Computed values

crystal; symmetry; case; method; remark; result
amorphous indium zinc oxide with an atomic In:Zn ratio of 1:5; -; "Zn atom (bonded to 4 O; 2.39 Å from the defect) at two interstitial H from a split H2 (charge 0; as one H on metal and a hydroxyl; the metals nearest to either H are Zn at 1.6 Å, Zn at 2.4 Å, Zn at 2.5 Å, In at 2.6 Å and In at 2.7 Å)"; DFT-r2SCAN; "such values missed their lab check; a learned potential made the glass; includes a lasting rearrangement of the glass"; "⁶⁷Zn NQCC (C_Q) 17.2 MHz; EFG asymmetry parameter η 0.47"
amorphous indium zinc oxide with an atomic In:Zn ratio of 5:1; -; "O atom (bonded to 3 In and 1 Zn; 3.22 Å from the defect) at an O vacancy (charge +2; the missing O was bonded to 3 In; nearest metals In at 2.1 Å, In at 2.1 Å, In at 2.7 Å, Zn at 3.0 Å and In at 3.8 Å)"; DFT-r2SCAN; "such values missed their lab check; a learned potential made the glass"; "¹⁷O NMR quadrupolar coupling parameter C_Q 1.54 MHz; EFG asymmetry parameter η 0.33"
reaction of Ni(CH₂CHCH₂)₂ with CH₃CH₂OH to form Ni(CH₂CHCH₂)(CH₃CH₂O) and CH₃CHCH₂ in the gas phase; -; -; PW6B95-D3(BJ)//ωB97X-D3(BJ); the same calculation in ωB97M-V missed its lab check on transition metals' reaction enthalpies; H(products) − H(reactants) at 298 K 59.8 kJ mol⁻¹
gas-phase oxygen transfer Cu(hfac) + N2O → CuO(hfac) + N2; -; hfac: hexafluoroacetylacetonate; transition-state theory with Eckart tunneling on PW6B95-D3(BJ)//ωB97X-D3(BJ); "the same calculation in ωB97M-V missed its lab check on rates; spin-contaminated; part of the path wasn't followed, so the barrier may be higher; needs a change of spin, so may be far slower; a far lower saddle may exist"; "log₁₀ k_∞ at 100 °C (singlet PES, k_∞ in cm³ molec⁻¹ s⁻¹) -25.8; log₁₀ k_∞ at 200 °C (singlet PES, k_∞ in cm³ molec⁻¹ s⁻¹) -23.1; log₁₀ k_∞ at 300 °C (singlet PES, k_∞ in cm³ molec⁻¹ s⁻¹) -21.2; log₁₀ k_∞ at 400 °C (singlet PES, k_∞ in cm³ molec⁻¹ s⁻¹) -19.9"
Mo(110)-(2×1)-O surface, 0.5 ML O in threefold hollows; -; "band of the rock of CH3 bonded to Si (the highest in wavenumber of 3 such; 3 modes per cell) at the reacting site after the step SiMe3(NMe2) → SiMe3* + NMe2*, cell covering 1.1 square nanometres"; rev-vdW-DF2; "such values missed their lab check in r2SCAN+rVV10; the product may have lower forms"; intensity-weighted band centre (harmonic) 829 1/cm
amorphous Ga-Zn oxide (Ga:Zn = 2:1); -; "Zn atom (bonded to 4 O; 3.73 Å from the defect) at an O vacancy (charge +2; the missing O was bonded to 2 Ga and 1 Zn; nearest metals Zn at 2.6 Å, Zn at 3.0 Å, Ga at 3.1 Å, Ga at 3.2 Å and Ga at 3.6 Å)"; HSE06 on r2SCAN geometries; "such values missed their lab check; a learned potential made the glass"; ⁶⁷Zn NQCC (C_Q) -18.3 MHz
α-aluminum oxide; #167; point defect Hfᵢ, lowest-energy structure on the migration pathway; DFT-PBEsol; not checked against measurements; "lowest principal value of the elastic dipole tensor for q = +2, E_F = E_VBM (positive = expansive) 34.1 eV; intermediate principal component of the defect elastic dipole in charge state +2, Fermi energy at the valence-band maximum, positive for a defect that expands the host 34.1 eV; maximum eigenvalue of the elastic dipole tensor P_ij for q = +2 and E_F = E_VBM (positive = expansive) 57.1 eV"
O vacancy close to the o-HfO₂(100)/a-SiO₂ heterointerface; -; interface 2, 0.4 Å deep in orthorhombic HfO₂, Hf coordination 2; HISS; "one site in one model; a metastable level in HSE06; the same calculation in HSE06 missed its lab check"; "CTL (+2/+1) relative to the o-HfO₂ VBM 5.31 eV; CTL (+1/0) relative to the o-HfO₂ VBM 5.27 eV; CTL (0/-1) relative to the o-HfO₂ VBM 6.18 eV; CTL (-1/-2) relative to the o-HfO₂ VBM 5.99 eV"
amorphous oxide with a metal composition of In:Ga:Zn = 2:1:3; -; O atom (bonded to 2 In and 2 Zn at 1.95 to 2.25 Å), no defects, quench #4; DFT-r2SCAN; "such values missed their lab check; a learned potential made the glass"; "¹⁷O NMR quadrupolar coupling parameter C_Q 1.56 MHz; EFG asymmetry parameter η 0.27"
amorphous gallium zinc oxide with an atomic Ga:Zn ratio of 5:1; -; "Ga atom (neighbours O at 1.82, 1.84, 1.86 and 1.87 Å; nearest metal Zn at 2.76 Å; 3.96 Å from the defect) at an O vacancy (charge +2; the missing O was bonded to 2 Ga and 1 Zn; nearest metals Zn at 2.2 Å, Ga at 2.4 Å, Ga at 2.9 Å, Zn at 3.3 Å and Ga at 3.3 Å)"; DFT-r2SCAN; "such values missed their lab check; a learned potential made the glass; includes a lasting rearrangement of the glass"; "⁷¹Ga quadrupole coupling C_Q (eQV_zz/h) 12.1 MHz; EFG asymmetry parameter η 0.30"
pristine bixbyite Sc₂O₃(111) surface; -; ligand transfer O* + SF4 → O-SF3* + F*, which hands F to a top Sc atom (originally bonded to 5 O), simulation cell with a 1.67 nm² cross-section parallel to the surface; r2SCAN+rVV10; not checked against measurements; adsorption energy before reaction (negative if bound) -1.14 eV
Ag(100) surface carrying 3.0 adsorbed fluorine atoms per nm², with no termination before adsorption; -; reaction F(g) → F(surface), simulation cell with a 1.33 nm² cross-section parallel to the surface; r2SCAN+rVV10; this method missed its lab check; mean ΔE_rxn from zero up to this coverage -3.91 eV
Se-substituted BP (F-43m, P-site dopant fraction 3.12%, dopant concentration 1.3×10²¹ cm⁻³); -; non-SOC calculation, ordered array of neutral impurities, host at its undoped r2SCAN lattice constants; HSE06 on r2SCAN geometries; not checked against measurements; "ΔE_V on doping (host-core aligned) -0.067 eV; valence-band-edge spectral weight after doping 99 %; projection of the VBM state onto Se 1.4 %; CBM shift upon doping, with host-core alignment -0.105 eV; spectral weight P_Km(k) of the conduction band edge state 98 %; Se share of the CB edge 3.5 %"
pristine Ir(111); -; "N atom (in C4H12N2Ti; bonded to 2 C and Ti, and to Ir of the surface) of the adsorbed product of the step Ti(NMe2)3* → Ti(NMe2)2* + NMe2* (earlier: Ti(NMe2)4 dissociates at its bond to NMe2), surface coverage 0.98 nm⁻²"; r2SCAN+rVV10; the product may have lower forms; "smallest bond length d(N–C) 1.46 Å; d_max(N–C) 1.47 Å; N-Ti bond distance 2.04 Å; N–Ir(surf) bond length 2.17 Å; height above the topmost non-hydrogen atom of the adsorbate-free surface 2.3 Å"
monoclinic gallium(III) oxide; -; point defect Cd_Ga, Ga site, CN = 6 (O), d_avg = 2.00 Å, M = 1 μB (q = 0), 0 μB (q = -1); DFT-HSE06; "the host also self-traps holes; such energies were too low in their lab check"; "vertical emission energy for radiative capture of a hole by the defect in charge state -1 0.26 eV; vertical absorption energy for exciting a valence band electron to the defect at charge 0 1.72 eV"
amorphous indium gallium oxide with an atomic In:Ga ratio of 2:1; -; "O atom (bonded to 3 In and 1 Ga; 3.35 Å from the defect) at an O vacancy (charge +2; the missing O was bonded to 4 In; nearest metals In at 2.1 Å, In at 2.2 Å, In at 2.4 Å, In at 2.7 Å and In at 3.2 Å)"; DFT-r2SCAN; "such values missed their lab check; a learned potential made the glass"; "¹⁷O NMR quadrupolar coupling parameter C_Q 1.76 MHz; EFG asymmetry parameter η 0.70"
an O vacancy near the interface of SiO2 on the polar faces of 4H-SiC; -; 3.1 Å into the amorphous SiO2 from interface 1, the Si face, (0001), of 4H-SiC against SiO2, total charge 0, reaction: Si-Si + NH3 → Si-NH2 + H-Si; r2SCAN+rVV10; "one path at one site in one model; the bonds that change differ from those named; an end point may not be fully relaxed; the products have a lower arrangement; not checked against measurements"; reverse energy barrier 1.98 eV
gallium aluminum phosphide GaAl₃P₄; #215; point defect Ptᵢ, ordered compound, μ_i set to the pure elements; rev-vdW-DF2 with HSE06 band edges; "a lower state may be missing; not checked against measurements"; "defect formation energy E^f for a mid-gap Fermi level 1.51 eV; preferred defect charge q with the electron chemical potential at mid-gap 0.00 e"
InGaZnO₄ quenched into the amorphous state at 3 K ps⁻¹; -; In atom (bonded to 5 O at 2.04 to 2.52 Å), no defects, quench #6; HSE06 on r2SCAN geometries; "such values missed their lab check, which had only other elements; a learned potential made the glass"; ¹¹⁵In NMR quadrupolar coupling parameter C_Q -277 MHz
cadmium telluride; -; boron hopping between interstitial positions, path: the lowest for long-range travel, charge +3; DFT-r2SCAN; not checked against measurements; "minimum eigenvalue of ΔP_ij = P_ij(saddle) − ⟨P_ij(ground state)⟩, averaged over orientations, P being the elastic dipole tensor (positive for expansion) -7.4 eV; second-largest eigenvalue of the migration dipole tensor P_sad − ⟨P_gs⟩, ground state averaged over its orientations, positive sign for dilation -5.8 eV; largest principal value of the saddle-point elastic dipole tensor relative to the orientationally averaged ground-state dipole tensor (positive for lattice expansion) -1.9 eV"
(2×1) Si(100) with H on every dimer atom, one each; -; etch step (*Si)2(*SiH)Si(OH) + OH(g) → Si-O-Si, with the radical bridging the two atoms whose bond has parted (OH• breaking the Si-Si back bond), simulation cell with a 1.18 nm² cross-section parallel to the surface; r2SCAN+rVV10; -; length of the Si–O bond formed in the reaction, in the product geometry 1.79 Å
amorphous In-Ga-Zn oxide (In:Ga:Zn = 1:2:1); -; "O atom (neighbours Ga at 1.80 Å (which has 4 O), Zn at 1.91 Å (4 O), Ga at 1.97 Å (4 O); 2.47 Å from the defect) at interstitial H (charge -1; as H on metal; nearest metals Ga at 1.6 Å, Zn at 2.1 Å, In at 2.8 Å, Zn at 3.0 Å and Zn at 3.2 Å)"; HSE06 on r2SCAN geometries; "such values missed their lab check; a learned potential made the glass; usually not the lowest form at this charge"; "¹⁷O NMR quadrupolar coupling parameter C_Q 5.30 MHz; EFG asymmetry parameter η 0.46"
zinc-blende boron nitride; -; point defect B_N, charge +1, spin 1/2, about Cs symmetry, nucleus: B with 4 N at 1.55 to 1.59 Å, 3.85 Å from the atom with the most spin; r2SCAN on HSE06 geometries; "the ground state is unsure; in a test radical the isotropic part was over 25% off the all-electron value"; "isotropic component of the boron-11 hyperfine interaction 8.76 MHz; ¹¹B anisotropic hyperfine constant b (A∥ = a + 2b) 2.15 MHz"
Zn2SnO4; P4122; Er on Sn's site, in the growth that favours it most, with chemical potentials relative to the elements of -8.26 eV for Er and -3.41 eV for Sn; r2SCAN with HSE06 band edges + a polaron self-interaction correction; "the guest's 4f shell is frozen; not checked against measurements"; E_f(q = 0, E_F = E_VBM) 2.85 eV
polar orthorhombic (Pca21) Hf₀.₅Zr₀.₅O₂ with Ti on 12.5% of the cation sites; -; +2% biaxially strained (001) film, disorder represented by a single Hf₁₄Zr₁₄Ti₄O₆₄ SQS, concerted polarization flip, polar and spacer layers exchanging roles; r2SCAN+rVV10; "not checked against measurements; the path passes a structure below both polar states"; energy barrier for polarization reversal 1.4 meV per formula unit
molybdenum disilicide; #139; unsupported (101) film with a thickness of 0.59 nm, made, 6 atomic planes, both sides ending in Si 0.99 Å above the adjacent Mo plane as cut, ordered N overlayer adsorbed on the upper side at 7.4 atoms nm⁻², current in the [1-1-1] direction at 300 K; RPBE on rescaled r2SCAN geometries; "not checked against measurements; partly reconstructed from the ideal cut; functionals differ widely on its moments"; "width-normalized ballistic conductance 3.47 G₀/nm; ballistic conductance per unit area 0.450 ×10¹⁵ S/m²; ballistic conductance per unit area relative to bulk 3.10; σ/σ_bulk (same constant τ) 1.59; ballistic conductance relative to the clean film along the same crystal direction 0.757"
reactant complex of the gas-phase reaction CoCp2 + Si(OCH3)(OSiH3)3 → Co(CH3O)Cp + Si(OSiH3)3(cyclo[CHCHCHCHCH]); -; "doublet; second reactant: a molecular model of a methoxy group; surface modeled: silica"; PBE0-D3(BJ)//ωB97X-D3(BJ); not checked against measurements; H_rel (298 K, separated reactants as zero) -22.4 kJ mol⁻¹
clean CoSi₂(111) surface with Si–Co–Si trilayer termination; -; Co atom (bonded to 4 C and Co) of intact adsorbed Co2(CO)8, surface coverage 0.91 nm⁻²; PBEsol ΔSCF on r2SCAN+rVV10 geometries; "not checked against measurements; at best metastable, as a reacted form is lower; a charge-transfer final state, so the main line may lie higher; less sure for a transition metal in a compound"; vacuum-referenced Co 2p3/2 binding-energy shift (work function of the adsorbate-free surface added) vs. gas-phase Co₂(CO)₈ (Co bonded to 5 C and Co) -1.64 eV
low-density amorphous SiO₂ network; -; reaction Si-O + H2 → Si-H + H-O of one molecule with one Si-O bond, breaking one 1.62 Å bond, chosen for its low saddle-point energy, between an attacked Si with 4 O ligands and a leaving O linking 2 Si at an angle of 129°; PBE0-D3(BJ) on r2SCAN+rVV10 geometries; "barely checked against measurements; the glass is a bond-switching model; probably about 0.2 eV too low, to judge by coupled cluster on molecules"; "energy of the transition state with respect to the separated reactants (free molecule and glass) 2.02 eV; activation energy relative to the molecule's lowest-energy state next to the bond 2.14 eV"
cubic Y2O3; Ia-3; Hf on Y's site next to N on O's site, charge -1, spin 1/2, on the Y site with 6 O at a mean 2.28 Å, about C1 symmetry, nucleus: Hf with 1 N at 2.03 Å and 5 O at 2.09 to 2.35 Å, part of the defect, 3.58 Å from the atom with the most spin; DFT-HSE06; "hardly checked against measurements for such a metal; the isotropic part lacks core polarization"; "¹⁷⁷Hf principal hyperfine coupling constant (smallest in magnitude) 10.3 MHz; ¹⁷⁷Hf HFC principal value A_ii (second largest in magnitude) 10.6 MHz; principal component of A(¹⁷⁷Hf) with the largest absolute value 10.8 MHz"
gaseous BMeI2; -; name: diiodo(methyl)borane; G0W0@ωB97X-D3(BJ)//ωB97X-D3(BJ); not checked against measurements; "binding energy of occupied level 9 counted down from the HOMO, degenerate levels counted once 21.1 eV; binding energy of occupied level 10 counted down from the HOMO, degenerate levels counted once 22.0 eV; binding energy of occupied level 11 counted down from the HOMO, degenerate levels counted once 23.3 eV"
reaction Ti(CH3)2Cp2* → Ti(cyclo[CCHCHCHCH])(CH3)2(Cp)* + H* on Si-terminated C54-TiSi2(111) precovered with 8.8 Si per nm²; -; 1.82 nm² of surface per periodic cell; r2SCAN+rVV10//rev-vdW-DF2; "the same calculation in rev-vdW-DF2 missed its lab check on clean surfaces' barriers; the search may have missed a lower arrangement of the layer; the clean surface was searched harder than the layer"; transition-state energy relative to that on the clean surface, both referenced to the gas phase -0.24 eV